Calculations on the Re_Cd defect in cadmium(II) telluride (total magnetic moment 1 μB for q = +2 and 0 μB for q = +1) with r2SCAN (remark: such values missed their lab check) yield a luminescence band width at 0 K for capture of an electron by the defect with charge +2 of 0.11 eV.

With HSE06, we obtain for the Ru_Zr defect in monoclinic zirconium(IV) oxide (charge +1, spin 3/2, about C1 symmetry, nucleus: O with 1 Ru at 1.93 Å and 2 Zr at 2.12 Å, 1.93 Å from the atom with the most spin) a smallest-magnitude principal value of the ¹⁷O hyperfine tensor of -2.65 MHz, a ¹⁷O A-tensor eigenvalue of intermediate magnitude of 4.17 MHz, a ¹⁷O A-tensor eigenvalue of largest magnitude of -12.3 MHz and a core contribution to the ¹⁷O Fermi contact term of 3.64 MHz.

With HSE06-D3(BJ)//r2SCAN+rVV10, we obtain for the etch step *AlF2 + *O + HF(g) + HF(g) → *AlF2-F + *O-H + HF(g) (HF splitting its H-F bond over AlF2 and O, with a second HF as the proton's relay) on Al₂O₃(0001) (α phase) with a fluorinated surface of 5.1 terminal and 5.1 bridging F per square nanometre (cell area 1.37 nm²) (remark: not checked against measurements; a barrierless path may exist; a higher saddle may lie on the way; the molecule first splits at other atoms; the product isn't quite the equation's; the saddle covers only a later part of the step; the saddle covers only part of the step) an Ea,rev (from an intermediate) of 0.24 eV.

Calculations on F bound to the Ta vacancy in ditantalum carbide (#164) with PBEsol on rescaled r2SCAN geometries (remark: not checked against measurements) yield a base-10 logarithm of the number of vacancies per host atom needed to bind half of the fluorine atoms at 100 °C of -39.3, a base-10 logarithm of the number of vacancies per host atom needed to bind half of the fluorine atoms at 400 °C of -22.1 and a base-10 logarithm of the number of vacancies per host atom needed to bind half of the fluorine atoms at 800 °C of -14.1.

With LAK on r2SCAN geometries, we obtain for a Zn atom (bonded to 4 O; 2.88 Å from the defect) at an O vacancy holding one H (charge -1; as H on metal; the missing O was bonded to 1 Ga and 2 Zn; nearest metals Ga at 1.5 Å, Zn at 1.5 Å, Zn at 1.9 Å, Zn at 3.1 Å and Zn at 3.2 Å) in amorphous oxide of Ga and Zn in the atomic ratio 1:5 (remark: such values missed their lab check; a learned potential made the glass; it may ionize in a larger cell; metals trap two of the electrons, and in HSE06 such forms are almost never as stable as charge +1) a QCC C_Q for Zn-67 of -20.5 MHz.

Calculations on [Sc(SO₄)₂(H₂O)₄]⁻(aq) (pentagonal bipyramidal, singlet, ligand bound by 3 sulfuryl O; ligand, in any protonation state: sulfate) with ωB97M-V/SMD//B3LYP-D4 with no outer waters yield a lowest Wiberg bond order from Sc to the ligand's sulfuryl O of 0.41, a highest Wiberg bond order from Sc to the ligand's sulfuryl O of 0.55, a lowest Sc–OH2 Wiberg bond index of 0.30 and a maximum scandium–water bond order (Wiberg) of 0.33.

Calculations on the gas-phase protolysis Hf(N(CH3)2)3Cp + HCOOH → Hf(N(CH3)2)3(HCOO) + CpH with PBE0-D3(BJ)//ωB97X-D3(BJ) (remark: the same calculation in ωB97M-V missed its lab check on transition metals' reaction enthalpies) yield a H(products) − H(reactants) at 298 K of -21.1 kJ mol⁻¹.

With r2SCAN+rVV10, we obtain for rock salt Al0.67Sc0.33N with Ca on 8.33% of the cation sites and Ti on 8.33% of the cation sites (stress-free, one quasi-random Al24Sc16Ti4Ca4N48 cell) (remark: this method missed its lab check) an E − Ewz of 49.2 meV per formula unit.

With RPBE ΔSCF on r2SCAN+rVV10 geometries, we obtain for an F atom (bonded to Ti; one of 2 alike) of intact adsorbed TiF4 on bare C54-TiSi2(001) (coverage 0.64 per nm²) (remark: not checked against measurements; the thin slab distorts; the surface is metastable, as it has a lower form) a F 1s binding energy shift relative to F bonded to Ti in gas-phase TiF₄ (work function of the adsorbate-free surface added) of -5.04 eV.

Calculations on Hf replacing Ga near the interface of an amorphous HfO₂ layer on amorphous InGaZnO₄ (3.3 Å from interface 1 in a-InGaZnO₄, coordinated by 4 O) with HISS (remark: one site in one model; shallow levels aren't counted) yield a stable defect charge from VBM to CBM of amorphous InGaZnO₄ of 1 e.

With r2SCAN-D4/SMD//B3LYP-D4, we obtain for the reaction of Si(NH₂)(OH)₂-NH₂ (Si3N4 cluster model) with two HF in water to break the Si–N bond (reactants plus 3 explicit H2O, preformed etchant complex conc. 1 M, associative mechanism, alt. to lowest path found) (remark: this method missed its lab check; ωB97M-V's Si-N barriers are far below those from measured etch rates) a Gibbs free energy of activation ΔG‡ at 25 °C for the greatest climb from the reactants or any previously reached minimum of 43.7 kJ mol⁻¹.

Calculations on the reactant complex of the gas-phase oxidative addition Rh(EtCp) + HI → RhH(EtCp)I (S = 1) with ωB97X-D3(BJ) yield a d(I–H) for the bond broken by the reaction of 1.62 Å, a Mayer bond order of the I–H bond broken in the reaction of 0.94, a d(Rh–I) for the bond formed by the reaction of 2.59 Å, a Mayer bond order of the Rh–I bond formed in the reaction of 0.57, a d(Rh–H) for the bond formed by the reaction of 3.47 Å and a Mayer bond order of the Rh–H bond formed in the reaction of 0.02.

With RPBE, we obtain for Mg diffusion in bulk Ru (remark: the same calculation in r2SCAN missed its lab check) a relative energy of substitutional Mg, referenced to the most stable Mg state there of 0.00 eV and a substitutional magnesium–ruthenium vacancy pair energy relative to the most stable magnesium state there of 2.38 eV.

Calculations on *SiHCl₃ → *SiCl₃ + *H on the Si/Ti-terminated Ti₅Si₃(0001) facet with harmonic transition-state theory on RPBE//rev-vdW-DF2 (remark: the program warned about an electronic state; it probably has a faster way to split) yield a log10 kf(200 °C) in s⁻¹ of 9.2, a log10 kf(300 °C) in s⁻¹ of 9.8, a log10 kf(400 °C) in s⁻¹ of 10.2, a lg(k_rev/s⁻¹) at 300 °C, site-normalised, unit coverages of -0.9 and a reactive sticking coefficient at 300 °C (log10) of 0.0.

With r2SCAN molecular dynamics, we obtain for one impact of a neutral 50 eV Ar atom on reconstructed bare β-Si₃N₄(0001) (normal incidence (polar angle 0°), impact parameter 0.1 Å to the highest atom (N), 0.10 Å to top N and 1.47 Å to Si 0.6 Å below the top, slab temperature 0 K, depths below the host's topmost atom, negative above) (remark: one trajectory, not a mean) an increase in potential energy at t = 0.8 fs of 0.00 eV, an increase in potential energy at t = 5 fs of 0.22 eV, an increase in potential energy at t = 9.2 fs of 2.09 eV, an increase in potential energy at t = 13.5 fs of 9.55 eV, an increase in potential energy at t = 19.1 fs of 17.64 eV and an increase in potential energy at t = 27.4 fs of 16.03 eV.

With optB86b-vdW on r2SCAN geometries, we obtain for the Reᵢ defect in Ti₂CN (#141) (ordered alloy) (remark: not checked against measurements) a dissolution energy of Re, referenced to bulk Re of 9.92 eV.

With HSE06, we obtain for Sc on Ti's site in anatase TiO2 (I41/amd) (charge 0, spin 1/2, about C2v symmetry, nucleus: Sc with 6 O at 2.03 to 2.24 Å, part of the defect, 2.24 Å from the atom with the most spin) (remark: a lower, rearranged state exists) a net spin within the atom's Voronoi cell of -0.004 electrons, a s contribution to the site's PAW-sphere spin magnetisation of -0.001 electrons, a p-orbital spin population in the atom's PAW sphere of -0.002 electrons and an integrated d spin density inside the atomic PAW sphere of -0.004 electrons.

With HSE06 on r2SCAN+rVV10 geometries, we obtain for the P21/c monoclinic phase of HfO₂ with Gd dopants at 6.25% of cation sites and charge-neutralizing O vacancies at 1.56% of sites (lattice-matched to the polar phase's (001) plane under -2% biaxial strain, own minimum-energy orientation, cation disorder from a single Hf₃₀Gd₂O₆₃ SQS) (remark: not checked against measurements; 4f levels left out) a shift of the highest occupied level from its position in the polar Pca2_1 film, using anion alignment of -0.08 eV and a conduction-band offset relative to the polar Pca21 film (anion-aligned) of 0.43 eV.

With PBEsol, we obtain for the band of the rock of CH3 bonded to N (mixed with the rock of CH3 bonded to C; the lower in wavenumber of 2 such; 4 modes per cell) at the reacting site after the step N-H* + Hf(NEtMe)4 → N-Hf(NEtMe)3* + HNEtMe on AlN(10-10), with one NH2 on each top Al and one H on each top N (0.9 nm² cell) (remark: not checked against measurements; the product may have lower forms; rough, from few k-points) an IIR per cell (in-plane, x + y) of 22 km/mol.

With LAK on r2SCAN geometries, we obtain for a Ga atom (bonded to 4 O; 3.63 Å from the defect) at an O vacancy holding one H (charge -1; as H on metal; the missing O was bonded to 2 Ga and 1 Zn; nearest metals Zn at 1.7 Å, Ga at 1.7 Å, Ga at 2.1 Å, Zn at 3.4 Å and Ga at 3.5 Å) in amorphous Ga-Zn oxide (Ga:Zn = 1:1) (remark: such values missed their lab check; a learned potential made the glass; metals trap two of the electrons; the sign means little, as η is near 1) a nuclear quadrupole coupling constant C_Q of ⁷¹Ga of 9.5 MHz.

Calculations on a Ti atom (bonded to 4 N, and to N of the surface) of intact adsorbed Ti(NMe2)4 on bare GaN(10-10) (coverage 1.01 per nm²) with HSE06 ΔSCF on r2SCAN+rVV10 geometries (remark: its lab check passed, but had no case like this; partly dissociated, with a bond stretched by over 18%; its calibration, in a metal, may not carry over; less sure, as electrons probably drifted into a level that the hole pulls down; less sure for a transition metal in a compound) yield a binding energy Eb of the titanium 2p3/2 level with respect to the vacuum level of the surface without adsorbates (calibrated to one measured line) of 461.55 eV.

With rev-vdW-DF2 on r2SCAN+rVV10 geometries, we obtain for one N2 molecule in non-crystalline Ga₂O₃ (at one cell's bottleneck, in a ring of 5 Ga and 5 O atoms, centred 1.44 Å from the nearest atom of the undisturbed glass, closest contact N to Ga 2.26 Å) (remark: not checked against measurements; a learned potential made the glass; bonds of the glass change; for the intact gas, which may also react with the glass; a lower path may be missing) a gas permeation barrier, taken as the maximum insertion energy along the easiest path through the glass with respect to the free gas of 4.18 eV and a diffusion energy barrier ΔE_diff (top of the easiest pathway through the glass, with the lowest-energy site as zero) of 3.00 eV.

With DD-PBE0 on HSE06 geometries, we obtain for the Si_Hf-v_Hf complex in hafnium(IV) silicate (#141) (charge -1, spin 1/2, about C1 symmetry, nucleus: Hf with 8 O at 2.10 to 2.26 Å, 4.55 Å from the atom with the most spin) a net spin within the atom's Voronoi cell of -0.001 electrons.

With HSE06+D3(BJ)//r2SCAN+rVV10, we obtain for the Zn_n cluster (n = 4) adsorbed on a 1T-phase HfS₂ monolayer (before reaction with the surface) (remark: the same calculation in r2SCAN+rVV10 missed its lab check; the program warned about an electronic state) a total energy difference, heaped or upright configuration minus flat-lying configuration of 0.48 eV.

Calculations on a Cl atom (in ClHInO; bonded to In; accepting an H bond from O) of the adsorbed product of the step O-InCl2* + H2O → O-InCl(OH)* + HCl (earlier: InCl3 monomer binds at O-H and loses Cl as HCl) on amorphous InGaZnO₄ with 6.9 OH groups/nm² (surface concentration Γ = 0.86 nm⁻²) with r2SCAN ΔSCF on r2SCAN+rVV10 geometries (remark: its lab check passed, but had no case like this; one small patch, and a learned potential made the glass; the surface is metastable, as it has a lower form; the product may have lower forms) yield a binding energy Eb of the chlorine 2p3/2 level with respect to the vacuum level of the surface without adsorbates (calibrated to one measured line) of 203.53 eV.

Calculations on the Ti-P complex formed by replacing two Mo atoms with one Ti and one P in molybdenum (#229) (108-site cell, d = 5.22 Å (sites 5.23 Å apart), no host neighbours in common) with PBEsol on rescaled r2SCAN geometries (remark: the same calculation in r2SCAN missed its lab check on indium's pairs in Cu and Ag) yield an Eb (positive if bound) of 0.007 eV.

Calculations on 2H-WS₂:Cl (P63/mmc, [Cl] = 7.7×10²⁰ cm⁻³, 2.08% of S sites) (bulk vdW solid, neutral dopant array, undoped-host lattice parameters from r2SCAN+rVV10, site point group 3m) with r2SCAN+rVV10 (remark: not checked against measurements; another form is close in energy, and other methods may prefer it; rough, as the carriers share unlike valleys) yield a mean linear strain ε_lin if the fixed-cell constraint were released of -0.053 %, a c-axis strain εc for an unconstrained cell of -0.076 %, a lattice strain perpendicular to the c axis upon cell relaxation of -0.042 %, a doping-induced linear strain coefficient β (ε = βN) of -0.70 Å3 and a calculated shift in band-gap energy when only the dopants' lattice strain is included of -0.003 eV.

Calculations on the Si_Hf-Si_Hf complex in m-hafnium(IV) oxide (charge -1, spin 1/2, about C1 symmetry, nucleus: O with 3 Hf at 2.11 to 2.21 Å, 2.59 Å from the atom with the most spin) with DD-PBE0 on HSE06 geometries (remark: this charge is never the stable one) yield a ¹⁷O isotropic hyperfine coupling constant of -39.8 MHz, an anisotropic ¹⁷O hyperfine coupling constant b (A∥ = a + 2b) of -6.88 MHz, an electric quadrupole interaction constant eQV_zz/h of O-17 of 0.92 MHz and a net spin within the atom's Voronoi cell of 0.061 electrons.

With HSE06 on r2SCAN geometries, we obtain for an O atom (bonded to 1 In, 1 Ga and 1 Zn; 2.87 Å from the defect) at an O vacancy (charge 0; the missing O was bonded to 1 Ga and 3 Zn; nearest metals Ga at 1.6 Å, Zn at 1.7 Å, Zn at 1.8 Å, Zn at 2.7 Å and Zn at 3.0 Å) in In-Ga-Zn oxide (amorphous, 1:3:6 metal atomic ratio) (remark: such values missed their lab check; a learned potential made the glass) a ¹⁷O quadrupole coupling C_Q (eQV_zz/h) of 4.35 MHz.

Calculations on the aqueous cleavage of the Zn-O bond of Zn(OH)(H2O)2-OSn(OH)3 (a cluster model of an oxide of In, Ga, Zn or Sn, such as IGZO or ITO) by water (microsolvated by 3 additional waters, hydrolysis in pure water) with r2SCAN-D4/SMD//B3LYP-D4 (remark: this method missed its lab check; the metal has fewer neighbors than in many solids, so may react far more easily than its film; the metal may hold too few waters; ωB97M-V's barriers on metals are below measured ones; forms with a further bridge, which can be much lower, were left out) yield a Gibbs free energy of activation ΔG‡ at 25 °C for the greatest climb from the reactants or any previously reached minimum of 33.8 kJ mol⁻¹ and a decadic logarithm of the Eyring–Polanyi rate per bond in s⁻¹ at 25 °C in neat water of 6.9.

With r2SCAN+rVV10, we obtain for a ferroelectric o-phase (Pca21) ZrO₂ (001) layer between two grounded W (110) contacts (8 cation planes thick, bcc W strained to fit the film, abrupt single-domain model, polarization counted from cubic fluorite, with 1/2 F added for each outermost cation at its top interface, polarized toward the top interface, at the interface that the polarization points toward) (remark: not checked against measurements) an area-normalised count of contacts from film oxygen to electrode tungsten of 10.0 per nm², a minimum O(film)–W(electrode) interatomic distance d_min of 1.97 Å, a mean interfacial bond length between film O and electrode W of 2.11 Å, an area-normalised count of contacts from film fluorine to electrode tungsten of 2.5 per nm², a minimum F(film)–W(electrode) interatomic distance d_min of 2.32 Å and a mean interfacial bond length between film F and electrode W of 2.42 Å.

With DD-r2SCAN, we obtain for the Pt_Si-Oᵢ complex in elemental silicon (total magnetic moment 0 μB for q = 0 and 1 μB for q = -1) (remark: such values missed their lab check) a photon energy of vertical emission on electron capture at charge 0, if radiative of 0.16 eV, a vertical absorption energy for exciting an electron from the defect at charge -1 to the conduction band of 0.38 eV, a vertical emission energy for radiative hole capture at charge state -1 of 0.77 eV and a vertical photoionization energy for hole emission from charge state 0 of 0.99 eV.